Simulation summary

| Formula | System | Method | Conductivity effective mass at an electron concentration of 10²⁰ cm⁻³ and 900 K [mₑ] | Complexity factor (n-type, 10²⁰ carriers/cm³, 900 K) | Maximum n-type power factor along the best axis at 900 K (τ = 10 fs) [μW/(cm K²)] | Conductivity effective mass at a hole concentration of 10²⁰ cm⁻³ and 900 K [mₑ] | p-type Nv*K* at 900 K and a carrier density of 10²⁰ cm⁻³ | Peak thermoelectric power factor (PF) for holes along the most favourable axis at 900 K with a constant relaxation time of 10 fs [μW/(cm K²)] |
|---|---|---|---|---|---|---|---|---|
| wurtzite ZnS | temperature: 900, doping: 20 | r2SCAN | 0.27 | 0.8 | 9.8 | 1.18 | 2.5 | 61.9 |